Calculated properties

Compound, Symmetry, Case, Functional, Remark, Result
TiPSe, Immm, -, hybrid DFT (HSE06), -, calculated E_gap 0.00 eV
Ag2ZnCl4, I-4, "Se substituting for Cl, 5% Se", DFT (LDA), -, total spin moment ms of the cell 1 μ_B; largest atomic spin magnetic moment 0.511 μ_B
Ca2Pd4SnSi3, P-4m2, "point defect As(Sn), 1/4 substitution", PET-OMAD-S (machine-learned potential), -, substitution energy -0.12 eV
W2CoNi, C2/m, "(010) surface, 4.2 Å film", DFT-PBEsol, -, electronic density of states near the Fermi level (within about 0.2 eV) 1.032 states/eV per atom; spin polarisation in the vicinity of the Fermi level -23.00 %; largest atomic spin magnetic moment 0.923 μ_B
Cd3STe2(11-20) surface, P3m1, 11.1 Å thick film, Stillinger-Weber (force field), -, specific surface energy 0.61 J/m2
LaRhNiSnSb, Cmme, -, MS1, -, electronic density of states near the Fermi level (within about 0.4 eV) 0.550 states/eV per atom
Ti3Pt, Pm-3n, "Ir substituting for Pt, 1 in 8", DFT (r2SCAN), -, substitution energy 0.31 eV
BaSr3Ca4Sn4, Pm, -, DFT (r2SCAN), -, average volume per atom 35.9 Å^3/atom
CaYPt4Sn2(11-20) surface, P-6m2, 4.5 Å thick film, rev-vdW-DF2, doubtful: it includes the strain energy of another functional's geometry, specific surface energy 1.19 J/m2
Ta2WSn, Ama2, -, vdW-DF-cx, doubtful: it includes the strain energy of another functional's geometry, enthalpy of mixing ΔH_mix from the Pm-3n end members W3Sn and Ta3Sn -78.36 meV atom⁻¹
NaZnHgGaO4, I-4, -, TASK, -, CBM effective mass 0.28 mₑ
ScRhCu2, P4/mmm, "point defect v(Rh)[0], supercell size: 32 atoms", r2SCAN+SOC, -, electronic density of states near the Fermi level (within about 0.4 eV) 0.337 states/eV per atom